{"formula": "Ru(tmm) adsorbed on Ru(10-11)", "case": "tmm: trimethylenemethane", "xc": "rev-vdW-DF2", "net Bader charge of the adsorbate [e]": -0.36, "Δφ on adsorption at 0.93 nm² per adsorbate [eV]": -0.78, "wavenumber of the stiffest harmonic adsorbate mode [cm-1]": 3032}
{"formula": "SnCl4 adsorbed on hydroxylated monoclinic HfO2(-111) with 2.3 × 10¹⁴ terminal and 2.3 × 10¹⁴ bridging OH per cm²", "case": "coverage 0.76 per nm², intact", "xc": "r²SCAN+rVV10", "remark": "a bond of the surface opens", "net Bader charge of the adsorbate [e]": -0.16, "ΔE_vac on adsorption [eV]": 0.47}
{"formula": "HCHO on Si(100)-(2×1) with each dimer atom capped by a single Cl", "case": "coverage 0.85 per nm², intact", "xc": "r²SCAN+rVV10", "remark": "at best metastable, as a reacted form is lower in r2SCAN+rVV10", "net Bader charge of the adsorbate [e]": -0.01, "ΔE_vac on adsorption [eV]": 0.27}
{"formula": "AlH3(NEtMe2) adsorbed on hydroxylated α-Al2O3(0001), with 15.3 bridging OH per nm²", "case": "coverage 0.73 per nm², intact", "xc": "r²SCAN+rVV10", "net Bader charge of the adsorbate [e]": 0.10, "ΔE_vac on adsorption [eV]": -0.30}
{"formula": "InMe3 adsorbed on β-Si3N4(0001) with 6.0 F and 6.0 NH per nm²", "case": "coverage 0.67 per nm², intact", "xc": "r²SCAN+rVV10", "net Bader charge of the adsorbate [e]": 0.03, "ΔE_vac on adsorption [eV]": 0.09}
{"formula": "CH3C(O)CC(CH)O on Mo(110)", "xc": "rev-vdW-DF2", "net Bader charge of the adsorbate [e]": -2.50, "Δφ on adsorption at 1.12 nm² per adsorbate [eV]": -0.40, "wavenumber of the stiffest harmonic adsorbate mode [cm-1]": 3043}
{"formula": "atomic O adsorbed on Ni(111)", "xc": "rev-vdW-DF2", "net Bader charge of the adsorbate [e]": -0.85, "Δφ on adsorption at 0.85 nm² per adsorbate [eV]": 0.17, "wavenumber of the stiffest harmonic adsorbate mode [cm-1]": 496}
{"formula": "Sn(NMe2)4 adsorbed on bare amorphous InGaZnO4", "case": "coverage 0.86 per nm², intact", "xc": "r²SCAN+rVV10", "remark": "one small patch, and a learned potential made the glass", "net Bader charge of the adsorbate [e]": 0.24, "ΔE_vac on adsorption [eV]": -1.42}
{"formula": "AlH(acac) adsorbed on Al/Co-terminated CoAl(110)", "case": "acac: acetylacetonate", "xc": "rev-vdW-DF2", "net Bader charge of the adsorbate [e]": 0.72, "Δφ on adsorption at 0.91 nm² per adsorbate [eV]": -1.60, "wavenumber of the stiffest harmonic adsorbate mode [cm-1]": 3118}
{"formula": "Ni(CO)/δ-Ni2Si(100) (Ni-terminated, axes b < a < c)", "xc": "rev-vdW-DF2", "net Bader charge of the adsorbate [e]": -0.13, "Δφ on adsorption at 1.05 nm² per adsorbate [eV]": 0.19, "wavenumber of the stiffest harmonic adsorbate mode [cm-1]": 2024}
{"formula": "H2O on clean Ti(0001)", "case": "coverage 0.84 per nm², intact", "xc": "r²SCAN+rVV10", "remark": "the slab's magnetism is unchecked; the slab's magnetism is probably much exaggerated; at best metastable, as a reacted form is lower in r2SCAN+rVV10; some Bader basins are ill defined", "net Bader charge of the adsorbate [e]": -0.05}
{"formula": "trimethyl(pyrrolidino)silane adsorbed on TiN(111), with a full layer of NH in the places of the next N", "case": "coverage 1.08 per nm², intact", "xc": "r²SCAN+rVV10", "remark": "an idealized termination", "net Bader charge of the adsorbate [e]": -0.01, "adsorbate-induced work-function shift, Δφ [eV]": -0.03}